DFT results

- (001)-oriented Sr₃Ca₄ surface [I4/mmm], 15.1 Å film: DFT (PBEsol) work function 2.54 eV
- BaPtZn [P-6m2], (11-20) surface, 4.4 Å film: r2SCAN+SOC work function 2.64 eV
- Sr3Au2Ge2 [C2/m], (001) surface, 14.5 Å film: DFT (PBEsol) work function 3.01 eV
- (110)-oriented K₂NaZnF₆ surface [Fm3̄m], 5.9 Å film: BEEF-vdW work function 7.68 eV